Computed values

Task: estimate the PBEsol result for the (110) surface of Ti4CrN5 (I4/mmm) (8.4 Å film) (remark: not the ground state).
Answer: magnetic moment 0.25 μ_B/atom

Q: What does PBEsol give for BaSr2Mn2Si4O14 (C2)?
A: The magnetic moment is 0.35 μ_B/atom.

Q: What does PBEsol give for CmCd3O4 (Pm-3m)?
A: The magnetic moment is 0.87 μ_B/atom.

Q: What does PBEsol give for the (100) surface of monoclinic CaMnF6 (C2/m) (3.9 Å thick layer)?
A: The magnetic moment is 0.38 μ_B/atom.